First-principles data

Task: estimate the LAK on r2SCAN geometries result for an O atom (bonded to 3 In; to 4 In without the defect; 3.42 Å from the defect) at an O vacancy (charge +2; the missing O was bonded to 4 In; nearest metals In at 2.2 Å, In at 2.6 Å, In at 2.7 Å, In at 3.1 Å and In at 3.6 Å) in amorphous In-Ga-Zn oxide (In:Ga:Zn = 3:1:1) (remark: such values missed their lab check; a learned potential made the glass).
Answer: NQCC C_Q for ¹⁷O -3.62 MHz

Task: estimate the r2SCAN on HSE06 geometries result for the complex formed by a W dopant on a Hf site and a S dopant on an O site (WHf–SO) in monoclinic HfO2 (charge +1, spin 1/2, on the O site with 4 Hf at a mean 2.20 Å, about C1 symmetry, nucleus: S with 1 W at 2.27 Å and 3 Hf at 2.44 to 2.50 Å, part of the defect, 2.27 Å from the atom with the most spin).
Answer: e²Qq/h of ³³S -9.10 MHz and atomic spin population (Voronoi partitioning) 0.035 electrons

Q: What does transition-state theory on rev-vdW-DF2//r2SCAN+rVV10 give for the reaction O-WF5* + BH3 → O-WHF4* + BH2F (ligand swap with a co-reactant; following O-H* + WF6 → O-WF5* + HF; the grafted W is bonded to one O of the surface) on alpha-cristobalite SiO2 (101) surface, single silanol coverage 4.9 /nm² (1.63 nm² cell) (remark: not checked against measurements; a higher saddle may lie on the way; a lower path may exist; the products lie above the transition state)?
A: The log10 of the rate constant in s⁻¹ from the adsorbed state at 300 °C is 4.1 and the log10 of the rate constant in s⁻¹ from the adsorbed state at 400 °C is 5.3.

Task: estimate the r2SCAN+rVV10 with HSE06 band edges result for a B dopant on an Al site (BAl) in Al2SbAs in P-4m2 (an ordered alloy, in the growth that favours it most, with chemical potentials relative to the elements of -0.12 eV for B and -0.48 eV for Al) (remark: not checked against measurements).
Answer: formation energy in the 0 charge state with the Fermi level at the valence band maximum 1.78 eV and formation energy (EF = Eg/2) 1.78 eV